Simulation summary

At the r2SCAN level, potassium oxopentachloromolybdate(V) (K2MoOCl5) (I4mm, No. 107) shows a hole conductivity effective mass (directional harmonic mean) of 2.156 m₀ and a maximum spin magnetic moment on a single atom of 0.881 μB. At the PBEsol level, Zr8Ir5RhFe2 (Cm) shows a D(E) averaged from about 0.4 eV below to about 0.4 eV above EF of 0.759 states/eV per atom. According to r2SCAN, LaIrSbO6 (P-31m, No. 162) has a theoretical energy gap of 0.00 eV. At the rVV10 level, C6H18Cr2N12 (R-3, No. 148) (external pressure of 2 GPa) shows a CBM effective mass of 3.80 m₀.